DFT results

compound & space group & case & functional & result & lab value \\
\hline
Cs4Pb3GeBr12 & Im-3m & - & HSE06@PBE & computed bandgap energy 1.89 eV & - \\
ErNi2B2 & C2/c & - & DFT (PBE) & mean atomic volume 11.9 Å^3/atom & - \\
K2BiSbTe4 & C2/m & keeping the Tl2BiSbTe4 lattice & DFT (PBEsol) & average nearest-neighbor distance 3.128 Å; K-site bond length averaged over the 6 nearest neighbours 3.361 Å & - \\
NbPtSe4 & P2/m & - & PBE+D3(BJ) & Se-site bond length averaged over the 3 nearest neighbours 2.574 Å & - \\
tungsten(IV) oxide (WO2) & - & sheet & revPBE & conduction band minimum below the vacuum level 4.99 eV & - \\
indium(II) selenide (InSe) & - & sheet & PBE0@PBE & computed bandgap energy 2.86 eV & - \\
ordered Zn0.25Cd0.75O & Pm-3m & - & DFT (PBE) & formation energy -1.02 eV/atom & - \\
cinnabar mercury(II) telluride & - & - & GW (G₀W₀@PBEsol) & computed bandgap energy 1.08 eV & HgTe (phase not stated): band gap = 0.0 eV (zero-gap material) \\